First-principles data

r²SCAN+D4 run on Ge2SiP3 (C2/m) finished: volumetric mass density = 3.45 g cm⁻³, energy above the lowest-energy combination of other phases = 25 meV/atom
r²SCAN run on Ca2LaGa4 (Immm) finished: volumetric mass density = 4.66 g cm⁻³, energy above the lowest-energy combination of other phases = -1 meV/atom, cohesive energy per atom = 3.44 eV atom⁻¹, D(EF) = 0.50 per eV per atom
r²SCAN run on rhombohedral perovskite praseodymium orthoaluminate finished: volumetric mass density = 6.67 g cm⁻³, energy above the lowest-energy combination of other phases = -98 meV/atom
rev-vdW-DF2 run on Mg2Ga2Se5 (P-3m1) finished: volumetric mass density = 4.54 g cm⁻³, energy above the lowest-energy combination of other phases = 9 meV/atom
r²SCAN+rVV10 run on Sr5ZrTi4O15 (R-3m) finished: volumetric mass density = 5.20 g cm⁻³, energy above the lowest-energy combination of other phases = 16 meV/atom, cohesive energy per atom = 6.66 eV atom⁻¹
r²SCAN+U run on Li4CoF7 (P1) finished: volumetric mass density = 3.04 g cm⁻³, energy above the lowest-energy combination of other phases = 32 meV/atom
r²SCAN run on Sc3GeSe2 (Immm) finished: volumetric mass density = 4.89 g cm⁻³, energy above the lowest-energy combination of other phases = -19 meV/atom, D(EF) = 0.31 per eV per atom
r²SCAN+U run on La2NiO4 (P42/ncm) finished: volumetric mass density = 6.95 g cm⁻³, energy above the lowest-energy combination of other phases = 10 meV/atom; vs observed: La2NiO4 (Fmmm): density 7.02 g/cm³ (powder, 298 K, from literature cell parameters, X-ray density)
r²SCAN run on yttrium tetraboride (P4/mbm) finished: volumetric mass density = 4.33 g cm⁻³, energy above the lowest-energy combination of other phases = -115 meV/atom, cohesive energy per atom = 6.44 eV atom⁻¹, D(EF) = 0.10 per eV per atom; vs observed: density 4.36 g/cm³ (tetragonal)
r²SCAN run on Sc3Ni4Ge4 (Immm) finished: volumetric mass density = 6.68 g cm⁻³, energy above the lowest-energy combination of other phases = -22 meV/atom, cohesive energy per atom = 4.97 eV atom⁻¹, D(EF) = 0.46 per eV per atom
r²SCAN run on AgScO2 (P63/mmc) finished: volumetric mass density = 5.57 g cm⁻³, energy above the lowest-energy combination of other phases = -32 meV/atom, cohesive energy per atom = 5.64 eV atom⁻¹
r²SCAN+rVV10 run on Pd5Te6 (C2/m) finished: volumetric mass density = 8.42 g cm⁻³, energy above the lowest-energy combination of other phases = 79 meV/atom, cohesive energy per atom = 3.65 eV atom⁻¹, D(EF) = 0.63 per eV per atom
r²SCAN+rVV10 run on olivine-type dicalcium germanate finished: volumetric mass density = 3.60 g cm⁻³, energy above the lowest-energy combination of other phases = -27 meV/atom, cohesive energy per atom = 5.67 eV atom⁻¹; vs observed: density 3.53 g/cm³ (γ, olivine type)
r²SCAN+rVV10 run on BaSnS2 (P21/c) finished: volumetric mass density = 4.62 g cm⁻³, energy above the lowest-energy combination of other phases = -15 meV/atom, cohesive energy per atom = 4.49 eV atom⁻¹; vs observed: density 4.65 g/cm³ (monoclinic, calculated from X-ray cell)
r²SCAN run on Zr5TaN6 (C2/m) finished: volumetric mass density = 8.47 g cm⁻³, energy above the lowest-energy combination of other phases = 72 meV/atom, cohesive energy per atom = 7.21 eV atom⁻¹, D(EF) = 0.35 per eV per atom
r²SCAN run on Mn2CoGe3 (Cmmm) finished: volumetric mass density = 7.24 g cm⁻³, energy above the lowest-energy combination of other phases = 88 meV/atom, cohesive energy per atom = 3.88 eV atom⁻¹, D(EF) = 0.37 per eV per atom
r²SCAN run on hafnium dioxide (Pca21) finished: volumetric mass density = 10.47 g cm⁻³, energy above the lowest-energy combination of other phases = 20 meV/atom, cohesive energy per atom = 7.80 eV atom⁻¹; vs observed: HfO2 (monoclinic, P21/c): cohesive energy 7.6959 eV per atom (0 K); HfO2 (phase not stated): density 10.1 g/cm³
GGA-PBEsol run on Cu3Au7 (P4/mmm) finished: volumetric mass density = 16.99 g cm⁻³, D(EF) = 0.30 per eV per atom
r²SCAN run on Pd6Ag3Sn (P2/m) finished: volumetric mass density = 11.21 g cm⁻³, energy above the lowest-energy combination of other phases = 30 meV/atom, cohesive energy per atom = 3.86 eV atom⁻¹, D(EF) = 0.39 per eV per atom
r²SCAN+rVV10 run on BiIn3Te2 (P-3m1) finished: volumetric mass density = 7.53 g cm⁻³, energy above the lowest-energy combination of other phases = 40 meV/atom, cohesive energy per atom = 2.85 eV atom⁻¹, D(EF) = 0.30 per eV per atom
r²SCAN run on LiCoSbO4 (Imma) finished: volumetric mass density = 5.24 g cm⁻³, energy above the lowest-energy combination of other phases = 36 meV/atom, cohesive energy per atom = 4.52 eV atom⁻¹
r²SCAN+D4 run on tetradymite-type Sb2Te2Se finished: volumetric mass density = 6.13 g cm⁻³, energy above the lowest-energy combination of other phases = -12 meV/atom
r²SCAN+rVV10 run on ZnBeTe2 (P-4m2) finished: volumetric mass density = 5.43 g cm⁻³, energy above the lowest-energy combination of other phases = 18 meV/atom, cohesive energy per atom = 3.12 eV atom⁻¹
r²SCAN run on LaNi2GeAs (I4mm) finished: volumetric mass density = 7.79 g cm⁻³, energy above the lowest-energy combination of other phases = 70 meV/atom, cohesive energy per atom = 4.81 eV atom⁻¹, D(EF) = 0.48 per eV per atom